Computed values

orthorhombic LiCr<sub>2</sub>N<sub>3</sub> in Imm2, no. 44 / GGA-PBEsol / calculated band gap E<sub>g</sub>: 0.0 eV
tetragonal Ta<sub>2</sub>RuAu in P4/mmm, no. 123 / r²SCAN / E<sub>form</sub>: -0.2 eV/atom
Cu3In2Sb4 in P3 / r2SCAN+rVV10 / E<sub>form</sub>: 0.0 eV/atom
orthorhombic MnFeN in Pmn2<sub>1</sub>, no. 31 / r²SCAN / net spin moment: 0.0 μB/atom
Fe3CoAl4 in P4/mmm / r2SCAN+DMFT at 600 K with a fixed double counting, paramagnetic / gap in the paramagnetic DMFT spectral function: 0.0 eV / largest equal-time local moment along one axis in DMFT: 1.88 μ_B / largest screened local moment along one axis from paramagnetic DMFT: 1.09 μ_B
cubic NiO in Fm-3m, no. 225 / r2SCAN+U / E<sub>form</sub>: -1.2 eV/atom [expt.: formation enthalpy -240.6 kJ/mol (298 K, composition NiO1.005)]
Nb2WCoB3 in Cmcm, (131) surface / r²SCAN / WF: 4.3 eV
α-BaB<sub>2</sub>O<sub>4</sub> / HSE / calculated min. direct gap: 6.37 eV